## model SiOCH: methylated a-SiO$_{2}$, 2.8 Si-CH$_{3}$ nm⁻², 1.4 OH nm⁻², bis(ethylcyclopentadienyl)ruthenium adsorbed on a full inhibitor layer of butylphosphonic acid (bound by BuPO3H2 + OH* → PC4H10O3* + H2O; 0.7 per nm²), 10 Pa gas pressure, 1.45 nm² cell
transition-state theory on HSE06-D3(BJ)//r2SCAN+rVV10 results
remark: not checked against measurements; one patch of a glass that a learned potential made; the slab may have a lower form; with estimated vibrations
log10 of the equilibrium fractional coverage by the intact molecule at 250 °C, ignoring reactions: -5.5

## a-Al$_{2}$O$_{3}$ with a surface OH coverage of 7.2 per nm², tris(dimethylamino)(methyl)silane adsorbed, 10 Pa gas pressure, 1.11 nm² cell
transition-state theory on r2SCAN+rVV10 results
remark: not checked against measurements; one patch of a glass that a learned potential made; the slab has a lower form
log10 of the equilibrium fractional coverage by the intact molecule at 250 °C, ignoring reactions: -7.4

## amorphous Si$_{3}$N$_{4}$ with surface densities of 4.3 NH$_{2}$ and 4.3 NH per nm², tricarbonyl(trimethylenemethane)ruthenium adsorbed on a full inhibitor layer of butyltrihydroxysilane (bound by Si(nBu)(OH)3 + NH2* → SiC4H11O3* + NH3; 3.4 per nm²), less one molecule per cell,, 10 Pa gas pressure, 1.16 nm² cell
transition-state theory on ωB97M-V//r2SCAN+rVV10 results
remark: not checked against measurements; one patch of a glass that a learned potential made; the reference layer relaxed to a lower form; the slab has a lower form; with estimated vibrations
log10 of the equilibrium fractional coverage by the intact molecule at 250 °C, ignoring reactions: -6.8

## clean (110) surface of tungsten, benzoic acid adsorbed, 10 Pa gas pressure, 1.13 nm² cell
transition-state theory on r2SCAN+rVV10 results
log10 of the equilibrium fractional coverage by the intact molecule at 250 °C, ignoring reactions: 0.0

## clean (100) surface of TiN, (benzene)(1,3-cyclohexadiene)ruthenium adsorbed on a full inhibitor layer of aniline (bound by aniline → C6H6N* + ½ H2; 4.5 per nm²), 10 Pa gas pressure, 1.78 nm² cell
transition-state theory on optB88-vdW//r2SCAN+rVV10 results
remark: not checked against measurements; with estimated vibrations
log10 of the equilibrium fractional coverage by the intact molecule at 250 °C, ignoring reactions: -8.1

## clean (0001) surface of ruthenium, tetrakis(tert-butoxo)hafnium adsorbed on a full inhibitor layer of trimethoxy(propyl)silane (bound by Si(nPr)(OMe)3 → SiC6H15O3* + ½ H2; 1.9 per nm²), less one molecule per cell,, 10 Pa gas pressure, 1.57 nm² cell
transition-state theory on optB88-vdW//r2SCAN+rVV10 results
remark: not checked against measurements; with estimated vibrations
log10 of the equilibrium fractional coverage by the intact molecule at 250 °C, ignoring reactions: -3.1